Computed values

Compound	Space group	Case	Method	Result	measured
Ag₅PO₄	P1̄, No. 2	-	r2SCAN+rVV10	density 7.38 g/cm³; energy above competing phases 35 meV/atom; cohesive energy 4.05 eV/atom; states at Fermi level 0.08 per eV per atom	-
La-Fe-Co compound LaFe₂Co₁₁	P4/mbm, No. 127	-	r2SCAN meta-GGA	density 8.31 g/cm³; energy above competing phases 48 meV/atom; cohesive energy 4.69 eV/atom; states at Fermi level 0.93 per eV per atom	-
indium gallium oxide InGaO	P2₁/c, No. 14	-	r2SCAN meta-GGA	density 5.79 g/cm³; cohesive energy 3.86 eV/atom; states at Fermi level 0.10 per eV per atom	-
lutetium silver antimonide LuAg₃Sb₂	P3̄m1, No. 164	no spin	r2SCAN+rVV10	density 9.37 g/cm³; cohesive energy 3.59 eV/atom; states at Fermi level 0.037 per eV per atom	-
titanium niobium carbide Ti₂Nb₃C	P1̄, No. 2	-	r2SCAN meta-GGA	density 6.84 g/cm³; energy above competing phases 42 meV/atom; cohesive energy 6.38 eV/atom; states at Fermi level 0.99 per eV per atom	-
rock-salt ZnO	Fm-3m	-	GGA-PBEsol	density 6.97 g/cm³; energy above competing phases 112 meV/atom	density 6.91 g/cm³ (rock salt)
gold scandium oxide AuScO	P1̄, No. 2	-	r2SCAN meta-GGA	density 9.11 g/cm³; energy above competing phases 130 meV/atom; cohesive energy 5.75 eV/atom; states at Fermi level 0.25 per eV per atom	-
NaTi2VN4	R-3m	-	GGA-PBEsol	density 4.74 g/cm³; energy above competing phases 57 meV/atom; states at Fermi level 0.17 per eV per atom	-
zirconium niobium tungsten nitride ZrNbWN₅	P2₁/c, No. 14	-	r2SCAN meta-GGA	density 6.90 g/cm³; cohesive energy 6.57 eV/atom	-
bismuth iridium oxide BiIrO₃	P3m1, No. 156	no spin	r2SCAN+rVV10	density 11.29 g/cm³; cohesive energy 4.73 eV/atom; states at Fermi level 0.331 per eV per atom	-
strontium molybdenum technetium oxide SrMo₂Tc₂O₈	P1, No. 1	no spin	r2SCAN meta-GGA	density 5.69 g/cm³; cohesive energy 5.80 eV/atom	-
InO	Fm-3m	no spin	r2SCAN meta-GGA	density 6.78 g/cm³; cohesive energy 3.87 eV/atom; states at Fermi level 0.011 per eV per atom	-
Ru2WO7	P21/c	-	r2SCAN+rVV10	density 7.48 g/cm³; energy above competing phases 46 meV/atom; cohesive energy 5.80 eV/atom; states at Fermi level 0.24 per eV per atom	-
Al5BiP4	Cm	-	r2SCAN+rVV10	density 3.62 g/cm³; energy above competing phases 46 meV/atom; cohesive energy 4.08 eV/atom; states at Fermi level 0.10 per eV per atom	-
Rh3PtZn3Ge	R3m	-	r2SCAN meta-GGA	density 11.84 g/cm³; cohesive energy 4.36 eV/atom; states at Fermi level 0.148 per eV per atom	-
silver ruthenium chloride Ag₃RuCl₆	P3̄1c, No. 163	-	r2SCAN+rVV10	density 4.85 g/cm³; energy above competing phases 11 meV/atom; cohesive energy 3.13 eV/atom	-
indium carbide In₈C	R3̄m, No. 166	-	r2SCAN meta-GGA	density 6.91 g/cm³; energy above competing phases 283 meV/atom; cohesive energy 2.70 eV/atom; states at Fermi level 0.37 per eV per atom	-
Nb6C	C2/m	-	r2SCAN meta-GGA	density 8.10 g/cm³; energy above competing phases 116 meV/atom; cohesive energy 6.74 eV/atom; states at Fermi level 0.96 per eV per atom	-
copper iron ruthenium oxide Cu₁₂Fe₁₇RuO₄₀	C2/m, No. 12	-	r2SCAN meta-GGA	density 5.55 g/cm³; energy above competing phases 36 meV/atom; cohesive energy 4.82 eV/atom	-
Mn₂CrSbS₆	Imma, No. 74	-	r2SCAN+rVV10	density 3.91 g/cm³; energy above competing phases 46 meV/atom; cohesive energy 3.97 eV/atom; states at Fermi level 0.26 per eV per atom	-
potassium titanium telluride K₅Ti₆Te₁₂	P1, No. 1	-	r2SCAN+rVV10	density 3.97 g/cm³; energy above competing phases 94 meV/atom; cohesive energy 3.72 eV/atom	-
Y2HfSi	Cm	-	r2SCAN meta-GGA	density 6.37 g/cm³; energy above competing phases 78 meV/atom; cohesive energy 5.30 eV/atom; states at Fermi level 0.69 per eV per atom	-
nickel scandium titanium nitride NiSc₂Ti₃N₆	C2/m, No. 12	-	r2SCAN meta-GGA	density 4.87 g/cm³; energy above competing phases 54 meV/atom; cohesive energy 6.29 eV/atom; states at Fermi level 0.19 per eV per atom	-
Ag₂S (silver sulfide)	Cmcm, No. 63	-	r2SCAN+rVV10	density 7.09 g/cm³; cohesive energy 3.25 eV/atom	Ag2S (P21/c): cohesive energy 3.03 eV per atom (heats of formation); Ag2S (β, acanthite, P21/c): density 7.326 g/cm³
ZrVSbO₇	Cc, No. 9	-	r2SCAN+rVV10	density 4.64 g/cm³; energy above competing phases 35 meV/atom; cohesive energy 5.88 eV/atom	-
ordered Ti₂Co₃RhIn₁.₅Ga₀.₅	R3̄m, No. 166	-	r2SCAN meta-GGA	density 8.56 g/cm³; energy above competing phases 23 meV/atom; cohesive energy 4.68 eV/atom; states at Fermi level 0.33 per eV per atom	-
Y-Co-Cu compound YCo₂Cu	R3̄m, No. 166	-	r2SCAN meta-GGA	density 7.55 g/cm³; cohesive energy 4.51 eV/atom; states at Fermi level 0.49 per eV per atom	-
bismuth rhodium sulfide BiRh₃S₆	Pca2₁, No. 29	-	r2SCAN+rVV10	density 6.46 g/cm³; energy above competing phases 66 meV/atom; cohesive energy 4.38 eV/atom	-
Sr4NiRuO8	Cmmm	-	r2SCAN meta-GGA	density 5.66 g/cm³; energy above competing phases 0 meV/atom; cohesive energy 5.27 eV/atom; states at Fermi level 0.04 per eV per atom	-
Ti-Ta-Cr compound TiTaCr	Imma, No. 74	-	r2SCAN meta-GGA	density 9.86 g/cm³; energy above competing phases 69 meV/atom; cohesive energy 5.31 eV/atom; states at Fermi level 0.85 per eV per atom	-
Ca₄Ni₃CoSi₈O₂₄	P2, No. 3	-	r2SCAN+U	density 3.79 g/cm³; energy above competing phases 0 meV/atom	-
copper zinc oxide Cu₂Zn₂O₃	Pc, No. 7	-	r2SCAN meta-GGA	density 6.02 g/cm³; energy above competing phases 49 meV/atom; cohesive energy 3.86 eV/atom; states at Fermi level 0.02 per eV per atom	-